At the r²SCAN level, the (11-20) surface of CoPdNi4 [P3m1] (5.1 Å film) shows a net magnetic moment μ of 0.89 Bohr magnetons per atom.
At the r²SCAN level, alpha-ferric oxide shows a net magnetic moment μ of 2.00 Bohr magnetons per atom. Experiment gives it a saturation moment per atom of 0.002 μB (α (hematite), in a saturating field, along perpendicular to [111], weak ferromagnetic moment of canted antiferromagnet).
According to r²SCAN, Mn2ZnC [R-3m] has a net magnetic moment μ of 1.24 Bohr magnetons per atom.
At the HSE06 level, a thin film exposing the (100) face of IrFe₃ (thickness ≈ 8 Å, indexed as {0001} in the underlying hexagonal cell, Mn substituted for the outermost Fe) shows a net magnetic moment μ of 2.83 Bohr magnetons per atom.
According to N12, MnRbSe₂ [I-4m2, no. 119] has a net magnetic moment μ of 1.00 Bohr magnetons per atom.
At the PBEsol level, CoFe₃Mn(100) surface [Cmmm, no. 65] (7.9-Å-thick slab) (remark: doubtful) shows a net magnetic moment μ of 1.76 Bohr magnetons per atom.
According to HSE06, a sheet of YFeF6 [C2/m] (1 layer) has a net magnetic moment μ of 0.62 Bohr magnetons per atom.
At the PBEsol level, Ni₂CoRu [R-3m, no. 166] shows a net magnetic moment μ of 0.64 Bohr magnetons per atom.